Zn4InGaO7 [P63/mmc] / DFT (LDA) (remark: doubtful: it includes the strain energy of another functional's geometry) / E_form: -1.75 eV per atom
Zn5SeTe4 [I-4] / PET-OMat-S+D3(BJ) (machine-learned potential) / E_form: -0.43 eV per atom
tetragonal tin tungsten oxide (SnWO5) [I4mm, No. 107] / rSCAN (remark: doubtful: it includes the strain energy of another functional's geometry) / E_form: -1.88 eV per atom
Mg2CdZnO4 [C2] / PBE+D3(BJ) (remark: doubtful: it includes the strain energy of another functional's geometry) / E_form: -1.92 eV per atom
orthorhombic palladium indium arsenide (Pd2InAs) [Pmn21, No. 31] / DFT-PBE (remark: doubtful: it includes the strain energy of another functional's geometry) / E_form: -0.35 eV per atom
orthorhombic Ta2CN [Pmmm, No. 47], Pmmm-type ordering / PET-OMAD-S (machine-learned potential) / E_form: -0.91 eV per atom
orthorhombic hafnium titanium silicide (HfTiSi2) [Cmmm, No. 65] / DFT (LDA) / E_form: -0.57 eV per atom
monoclinic palladium nickel silicide (Pd3Ni5Si8) [Pm, No. 6] / DFT-PBE / E_form: -0.49 eV per atom